Relaxed structures from a DFT study of Pb on Si's site at the perfect screw dislocation in Si (Fd-3m)

They can include metastable forms and reference structures, such as a clean host or a free molecule. Learned potentials proposed many of the starting structures, and made any amorphous part.

The defect in the dipole's cell (PbSi575, charge +2), relaxed in r2SCAN:
576
Lattice="20.3435 -18.8596 1.9249 19.8426 18.8596 -1.9245 0 0 15.3992" pbc="T T T"
Si 28.891 9.817 -0.952
Si 13.286 8.96 -0.694
Si 26.653 9.083 -0.734
Si 13.277 6.605 -0.626
Si 15.505 9.767 -0.555
Si 24.412 13.012 -0.577
Si 17.763 5.875 -0.465
Si 24.439 5.93 -0.533
Si 19.98 6.68 -0.453
Si 19.974 9.039 -0.497
Si 22.195 9.844 -0.539
Si 15.508 12.125 -0.523
Si 22.191 12.204 -0.487
Si 17.725 12.93 -0.448
Si 17.788 3.519 -0.321
Si 17.71 15.287 -0.312
Si 19.918 16.105 -0.292
Si 13.565 -0.452 0.048
Si 15.729 0.361 -0.029
Si 39.06 0.384 0.014
Si 19.853 18.458 -0.038
Si 5.597 0.444 0.081
Si 28.79 0.526 0.308
Si 24.594 -3.512 0.36
Si 13.498 -2.811 0.362
Si 5.486 2.788 0.36
Si 34.524 3.468 0.399
Si 26.794 -2.701 0.471
Si 32.305 2.646 0.526
Si 11.314 -3.701 0.646
Si 7.717 3.512 0.609
Si 11.304 -6.02 0.722
Si 7.709 5.886 0.703
Si 29.142 -6.676 0.822
Si 30.017 6.672 0.853
Si 30.021 9.031 0.925
Si 9.053 -6.684 1.046
Si 9.924 6.654 1.048
Si 9.926 9.018 0.965
Si 31.376 -5.954 1.15
Si 31.45 -3.612 1.088
Si 27.747 3.704 1.239
Si 27.761 6.019 1.167
Si 12.162 9.76 1.19
Si 25.545 9.852 1.24
Si 12.2 2.677 1.348
Si 14.408 5.84 1.342
Si 25.544 12.217 1.3
Si 6.764 -2.662 1.378
Si 16.63 6.641 1.437
Si 23.324 6.707 1.404
Si 16.626 8.999 1.386
Si 23.318 9.066 1.37
Si 18.846 9.803 1.428
Si 14.386 12.907 1.392
Si 4.547 -3.484 1.5
Si 33.62 -2.811 1.506
Si 25.567 2.8 1.528
Si 14.421 3.482 1.492
Si 21.105 5.904 1.478
Si 18.841 12.161 1.472
Si 21.058 12.967 1.461
Si 10.281 -0.549 1.604
Si 18.914 2.736 1.636
Si 21.126 3.546 1.615
Si 21.034 15.323 1.605
Si 33.461 -0.465 1.828
Si 25.499 0.44 1.843
Si 23.334 -0.378 1.914
Si 2.198 0.418 1.908
Si 12.399 0.354 1.883
Si 18.984 0.384 1.904
Si 35.691 0.353 1.922
Si 16.777 -0.431 1.953
Si 6.675 -0.337 2.028
Si 19.159 -16.123 2.189
Si 21.368 -15.308 2.206
Si 21.272 -3.537 2.204
Si 16.826 -2.785 2.187
Si 23.48 -2.722 2.247
Si 21.345 -12.953 2.339
Si 19.087 -6.699 2.341
Si 21.304 -5.894 2.35
Si 14.614 -3.587 2.291
Si 35.658 2.702 2.275
Si 4.362 3.577 2.287
Si 16.881 -12.222 2.381
Si 23.561 -12.154 2.411
Si 16.874 -9.861 2.432
Si 23.555 -9.8 2.441
Si 19.095 -9.058 2.387
Si 14.628 -5.944 2.425
Si 14.658 -13.027 2.474
Si 25.768 -6.654 2.504
Si 27.836 -3.549 2.488
Si 10.15 -2.772 2.513
Si 12.413 -9.09 2.628
Si 25.771 -9.001 2.577
Si 12.414 -6.741 2.634
Si 31.155 3.482 2.571
Si 27.994 -5.89 2.68
Si 8.81 2.869 2.655
Si 31.154 5.848 2.703
Si 28.784 0.608 2.847
Si 8.708 0.564 2.932
Si 28.893 9.829 2.904
Si 7.934 -5.865 3.036
Si 11.057 5.849 3.039
Si 32.514 -6.748 3.105
Si 28.89 2.908 3.087
Si 26.662 9.076 3.145
Si 7.944 -3.497 3.156
Pb 30.242 -2.711 3.195
Si 11.057 3.483 3.183
Si 13.282 6.63 3.227
Si 26.664 6.718 3.159
Si 13.279 8.992 3.162
Si 24.441 5.934 3.326
Si 15.504 9.775 3.296
Si 22.192 9.837 3.309
Si 15.502 12.133 3.33
Si 24.409 13.001 3.262
Si 34.716 -3.597 3.449
Si 17.756 5.867 3.383
Si 19.975 6.674 3.393
Si 19.971 9.033 3.35
Si 22.188 12.196 3.36
Si 17.72 12.938 3.404
Si 3.398 -2.716 3.48
Si 15.561 2.696 3.471
Si 17.777 3.509 3.524
Si 24.457 3.578 3.455
Si 17.7 15.296 3.541
Si 36.927 -2.787 3.55
Si 22.247 2.769 3.56
Si 19.909 16.108 3.561
Si 26.761 -0.339 3.714
Si 3.242 -0.375 3.824
Si 36.874 -0.433 3.794
Si 15.6 0.353 3.83
Si 22.29 0.417 3.831
Si 39.08 0.384 3.839
Si 19.834 18.46 3.835
Si 13.374 -0.459 3.93
Si 20.1 -0.401 3.856
Si 5.406 0.439 3.898
Si 32.526 0.395 3.891
Si 22.496 -16.091 4.106
Si 18.032 -15.347 4.145
Si 17.947 -3.568 4.125
Si 20.157 -2.754 4.103
Si 24.61 -3.481 4.245
Si 13.484 -2.804 4.21
Si 5.472 2.797 4.212
Si 18.008 -12.987 4.286
Si 24.688 -12.929 4.338
Si 20.227 -12.18 4.273
Si 20.22 -9.82 4.314
Si 15.753 -6.724 4.337
Si 22.437 -6.655 4.298
Si 17.971 -5.924 4.261
Si 26.825 -2.668 4.343
Si 30.37 -0.313 4.293
Si 34.54 3.511 4.26
Si 13.541 -12.24 4.444
Si 15.757 -9.083 4.372
Si 22.441 -9.017 4.354
Si 24.658 -5.847 4.39
Si 32.327 2.713 4.406
Si 26.911 -12.146 4.508
Si 13.538 -9.887 4.508
Si 26.911 -9.792 4.517
Si 11.253 -3.526 4.459
Si 7.656 3.687 4.496
Si 11.264 -5.901 4.558
Si 7.669 6.005 4.568
Si 29.145 -6.673 4.68
Si 30.022 6.652 4.695
Si 29.14 -9.035 4.76
Si 9.931 9.026 4.816
Si 30.019 9.015 4.77
Si 9.048 -6.667 4.904
Si 9.92 6.668 4.893
Si 31.411 -6.049 5.036
Si 27.803 5.892 5.042
Si 27.811 3.52 5.144
Si 12.166 9.754 5.076
Si 25.531 9.874 5.087
Si 31.522 -3.752 5.246
Si 6.772 -2.694 5.198
Si 12.209 2.647 5.224
Si 14.408 5.827 5.188
Si 16.628 8.996 5.233
Si 23.313 9.068 5.22
Si 25.53 12.228 5.152
Si 4.553 -3.501 5.337
Si 14.428 3.464 5.345
Si 21.097 5.907 5.327
Si 16.629 6.635 5.287
Si 23.315 6.709 5.254
Si 18.849 9.802 5.276
Si 18.846 12.162 5.318
Si 14.388 12.907 5.254
Si 21.065 12.971 5.308
Si 33.659 -2.811 5.416
Si 25.581 2.787 5.382
Si 21.044 15.33 5.449
Si 8.687 0.533 5.452
Si 18.906 2.736 5.481
Si 21.117 3.55 5.461
Si 6.57 -0.371 5.732
Si 33.67 -0.447 5.721
Si 18.964 0.383 5.729
Si 25.688 0.441 5.663
Si 16.775 -0.436 5.755
Si 23.462 -0.371 5.759
Si 2.196 0.417 5.806
Si 35.835 0.364 5.782
Si 12.294 0.323 5.877
Si 19.167 -16.123 6.034
Si 16.818 -2.787 6.027
Si 21.377 -15.313 6.052
Si 14.608 -3.593 6.136
Si 21.276 -3.526 6.065
Si 23.485 -2.714 6.119
Si 35.682 2.707 6.119
Si 4.358 3.577 6.142
Si 21.355 -12.954 6.187
Si 16.892 -12.202 6.234
Si 19.101 -9.047 6.24
Si 19.093 -6.689 6.195
Si 21.311 -5.884 6.203
Si 14.673 -12.998 6.335
Si 23.574 -12.151 6.26
Si 16.882 -9.846 6.284
Si 23.567 -9.794 6.29
Si 14.627 -5.949 6.266
Si 25.794 -9.009 6.421
Si 12.404 -6.732 6.436
Si 25.788 -6.646 6.351
Si 28.019 -3.497 6.377
Si 8.818 2.755 6.362
Si 31.134 3.485 6.448
Si 12.407 -9.09 6.451
Si 28.014 -5.861 6.538
Si 10.16 -2.882 6.504
Si 31.139 5.853 6.564
Si 30.376 -0.55 6.741
Si 28.891 9.815 6.748
Si 10.261 -0.577 6.782
Si 7.917 -5.861 6.894
Si 11.04 5.842 6.881
Si 32.513 -6.757 7.014
Si 7.914 -3.496 7.033
Si 30.261 -2.871 6.958
Si 11.025 3.475 7.004
Si 26.653 6.731 6.964
Si 13.291 8.947 7.011
Si 26.654 9.079 6.968
Si 28.922 2.76 7.087
Si 13.28 6.595 7.076
Si 15.507 9.764 7.146
Si 24.413 13.011 7.122
Si 17.763 5.874 7.234
Si 24.439 5.928 7.167
Si 19.981 6.68 7.246
Si 19.975 9.038 7.201
Si 22.196 9.844 7.161
Si 15.509 12.123 7.179
Si 22.192 12.204 7.212
Si 34.754 -3.596 7.331
Si 3.417 -2.717 7.321
Si 15.578 2.702 7.328
Si 24.451 3.571 7.3
Si 17.727 12.929 7.253
Si 36.951 -2.784 7.426
Si 22.238 2.769 7.401
Si 17.788 3.518 7.378
Si 17.724 15.286 7.397
Si 19.928 16.105 7.411
Si 32.417 0.335 7.604
Si 22.285 0.414 7.634
Si 13.563 -0.453 7.746
Si 3.373 -0.374 7.681
Si 20.078 -0.401 7.683
Si 26.67 -0.37 7.707
Si 36.883 -0.432 7.695
Si 15.729 0.36 7.67
Si 39.068 0.389 7.715
Si 19.858 18.458 7.662
Si 5.596 0.443 7.779
Si 22.491 -16.088 7.967
Si 18.046 -15.336 7.992
Si 17.934 -3.562 7.974
Si 20.143 -2.753 7.953
Si 28.778 0.547 8.029
Si 18.018 -12.98 8.134
Si 20.235 -12.176 8.119
Si 22.439 -6.659 8.147
Si 17.962 -5.921 8.11
Si 24.646 -3.5 8.085
Si 13.496 -2.812 8.06
Si 5.486 2.788 8.059
Si 34.533 3.475 8.101
Si 24.691 -12.926 8.197
Si 20.226 -9.819 8.162
Si 15.751 -9.081 8.224
Si 22.446 -9.017 8.201
Si 15.743 -6.722 8.189
Si 24.661 -5.859 8.238
Si 26.871 -2.697 8.216
Si 32.315 2.659 8.232
Si 13.529 -12.227 8.298
Si 11.312 -3.702 8.345
Si 7.716 3.512 8.308
Si 26.905 -12.125 8.405
Si 13.523 -9.863 8.357
Si 26.91 -9.774 8.393
Si 11.304 -6.021 8.422
Si 7.709 5.886 8.402
Si 29.15 -6.667 8.528
Si 29.146 -9.031 8.613
Si 30.017 6.671 8.554
Si 30.021 9.03 8.626
Si 9.052 -6.685 8.745
Si 9.924 6.651 8.747
Si 9.927 9.014 8.662
Si 31.364 -5.898 8.878
Si 27.764 6.009 8.875
Si 12.164 9.754 8.885
Si 25.546 9.852 8.94
Si 31.358 -3.518 8.985
Si 12.199 2.675 9.047
Si 27.756 3.69 8.952
Si 14.412 5.83 9.041
Si 25.544 12.217 9
Si 6.765 -2.662 9.076
Si 16.631 6.638 9.136
Si 23.324 6.707 9.103
Si 16.63 8.996 9.085
Si 23.319 9.066 9.069
Si 18.849 9.801 9.127
Si 14.384 12.907 9.091
Si 4.549 -3.484 9.198
Si 33.595 -2.803 9.236
Si 25.57 2.795 9.229
Si 14.422 3.475 9.191
Si 21.104 5.904 9.178
Si 18.845 12.158 9.171
Si 21.061 12.967 9.16
Si 10.28 -0.55 9.303
Si 18.913 2.736 9.335
Si 21.125 3.546 9.314
Si 21.045 15.323 9.305
Si 33.493 -0.459 9.539
Si 25.501 0.434 9.541
Si 23.335 -0.379 9.615
Si 2.201 0.42 9.608
Si 12.399 0.352 9.582
Si 18.983 0.384 9.603
Si 35.712 0.36 9.624
Si 16.776 -0.431 9.653
Si 6.675 -0.337 9.727
Si 19.163 -16.118 9.89
Si 21.372 -15.303 9.906
Si 21.277 -3.537 9.903
Si 16.819 -2.785 9.886
Si 23.488 -2.722 9.947
Si 21.351 -12.946 10.039
Si 19.088 -6.697 10.04
Si 21.306 -5.893 10.049
Si 14.609 -3.588 9.991
Si 35.662 2.705 9.978
Si 4.362 3.577 9.986
Si 16.885 -12.218 10.081
Si 23.568 -12.144 10.111
Si 16.876 -9.858 10.131
Si 23.568 -9.785 10.141
Si 19.098 -9.055 10.087
Si 14.627 -5.944 10.125
Si 14.663 -13.021 10.175
Si 25.793 -6.624 10.207
Si 10.15 -2.772 10.212
Si 12.413 -9.09 10.329
Si 25.788 -8.979 10.276
Si 12.412 -6.742 10.334
Si 28.044 -3.491 10.263
Si 31.157 3.485 10.271
Si 28.03 -5.859 10.393
Si 8.81 2.868 10.354
Si 31.153 5.849 10.405
Si 28.797 0.571 10.531
Si 8.707 0.563 10.631
Si 28.893 9.83 10.604
Si 7.934 -5.866 10.736
Si 11.057 5.846 10.738
Si 32.513 -6.754 10.797
Si 28.907 2.876 10.798
Si 26.662 9.076 10.845
Si 7.944 -3.497 10.855
Si 30.25 -2.764 10.914
Si 11.057 3.481 10.882
Si 13.285 6.621 10.923
Si 26.663 6.718 10.86
Si 13.285 8.979 10.851
Si 24.44 5.934 11.025
Si 15.507 9.773 10.994
Si 22.192 9.837 11.009
Si 15.505 12.131 11.025
Si 24.409 13.003 10.961
Si 17.756 5.866 11.083
Si 19.975 6.674 11.093
Si 19.972 9.032 11.05
Si 22.19 12.196 11.06
Si 17.723 12.936 11.102
Si 34.723 -3.595 11.151
Si 3.405 -2.715 11.179
Si 15.561 2.695 11.172
Si 17.776 3.508 11.224
Si 24.457 3.578 11.152
Si 17.715 15.295 11.234
Si 36.935 -2.788 11.252
Si 22.245 2.77 11.259
Si 19.92 16.108 11.257
Si 26.764 -0.337 11.417
Si 3.244 -0.375 11.524
Si 36.885 -0.433 11.497
Si 15.6 0.352 11.531
Si 22.288 0.418 11.529
Si 39.087 0.384 11.541
Si 19.837 18.459 11.537
Si 13.374 -0.459 11.63
Si 20.098 -0.4 11.555
Si 5.407 0.439 11.598
Si 32.502 0.355 11.576
Si 22.497 -16.09 11.806
Si 18.034 -15.344 11.847
Si 17.941 -3.569 11.821
Si 20.149 -2.755 11.795
Si 30.38 -0.546 11.843
Si 24.634 -3.485 11.93
Si 13.482 -2.803 11.911
Si 5.473 2.797 11.911
Si 18.01 -12.986 11.986
Si 24.689 -12.928 12.037
Si 20.229 -12.179 11.973
Si 20.222 -9.819 12.013
Si 15.752 -6.725 12.036
Si 22.438 -6.655 11.996
Si 17.969 -5.925 11.959
Si 26.854 -2.667 12.042
Si 34.521 3.485 11.961
Si 13.541 -12.242 12.144
Si 15.756 -9.084 12.072
Si 22.444 -9.015 12.052
Si 24.66 -5.848 12.089
Si 32.3 2.679 12.105
Si 26.91 -12.147 12.206
Si 13.538 -9.888 12.208
Si 26.911 -9.793 12.216
Si 11.252 -3.526 12.16
Si 7.657 3.686 12.195
Si 11.263 -5.9 12.258
Si 7.668 6.004 12.267
Si 29.15 -6.688 12.379
Si 30.021 6.653 12.395
Si 29.141 -9.045 12.46
Si 9.93 9.02 12.514
Si 30.018 9.016 12.469
Si 9.048 -6.667 12.604
Si 9.92 6.664 12.592
Si 31.403 -6.03 12.707
Si 31.423 -3.709 12.75
Si 27.803 5.889 12.74
Si 27.813 3.514 12.841
Si 12.167 9.749 12.752
Si 25.53 9.878 12.785
Si 6.775 -2.693 12.898
Si 12.21 2.648 12.925
Si 14.408 5.828 12.889
Si 16.628 8.996 12.933
Si 23.313 9.068 12.92
Si 25.53 12.231 12.852
Si 14.389 12.905 12.947
Si 4.555 -3.5 13.038
Si 14.429 3.465 13.046
Si 21.097 5.908 13.027
Si 16.629 6.635 12.987
Si 23.314 6.709 12.953
Si 18.849 9.802 12.976
Si 18.846 12.162 13.018
Si 21.065 12.971 13.008
Si 33.606 -2.817 13.079
Si 25.58 2.79 13.079
Si 8.688 0.534 13.152
Si 18.905 2.737 13.18
Si 21.116 3.551 13.16
Si 21.045 15.33 13.15
Si 33.666 -0.459 13.407
Si 6.571 -0.37 13.432
Si 18.964 0.383 13.429
Si 25.685 0.446 13.361
Si 16.775 -0.435 13.456
Si 23.459 -0.37 13.456
Si 2.198 0.416 13.508
Si 35.83 0.357 13.477
Si 12.295 0.323 13.577
Si 19.168 -16.124 13.735
Si 21.268 -3.53 13.749
Si 16.818 -2.787 13.726
Si 21.378 -15.313 13.752
Si 14.608 -3.593 13.836
Si 23.475 -2.716 13.79
Si 35.676 2.699 13.819
Si 4.358 3.575 13.842
Si 21.354 -12.956 13.887
Si 16.883 -12.214 13.934
Si 19.097 -9.052 13.938
Si 19.089 -6.694 13.893
Si 21.307 -5.888 13.899
Si 14.662 -13.016 14.035
Si 23.573 -12.154 13.96
Si 16.876 -9.854 13.983
Si 23.565 -9.797 13.989
Si 25.783 -6.654 14.049
Si 14.628 -5.949 13.965
Si 25.791 -9.016 14.12
Si 12.404 -6.732 14.136
Si 28.001 -3.509 14.077
Si 8.819 2.756 14.062
Si 31.125 3.48 14.146
Si 12.407 -9.09 14.151
Si 28.008 -5.873 14.231
Si 10.161 -2.882 14.205
Si 31.135 5.85 14.263
Si 30.362 -0.581 14.365
Si 10.262 -0.576 14.482
Si 7.917 -5.86 14.594
Si 30.258 -2.894 14.567
Si 11.04 5.844 14.582
Si 32.519 -6.765 14.677
Si 7.915 -3.495 14.735
Si 11.026 3.477 14.705
Si 26.651 6.737 14.657
Si 28.917 2.751 14.787
Si 34.748 -3.597 14.99
Si 3.417 -2.717 15.022
Si 15.578 2.704 15.03
Si 24.45 3.574 14.998
Si 36.947 -2.786 15.101
Si 22.238 2.769 15.099
Si 32.394 0.318 15.276
Si 22.284 0.415 15.333
Si 3.374 -0.373 15.382
Si 20.078 -0.401 15.382
Si 26.662 -0.363 15.405
Si 36.873 -0.437 15.393
Si 20.147 -2.754 15.646
Si 22.491 -16.089 15.667
Si 18.041 -15.341 15.691
Si 17.937 -3.563 15.671
Si 18.013 -12.986 15.833
Si 20.23 -12.181 15.819
Si 22.43 -6.666 15.845
Si 17.963 -5.922 15.81
Si 24.689 -12.929 15.897
Si 20.22 -9.824 15.861
Si 15.75 -9.083 15.923
Si 22.439 -9.024 15.9
Si 15.743 -6.724 15.888
Si 24.649 -5.87 15.933
Si 13.526 -12.232 15.997
Si 26.904 -12.13 16.104
Si 13.523 -9.867 16.056
Si 26.906 -9.781 16.093
Si 29.142 -9.038 16.311
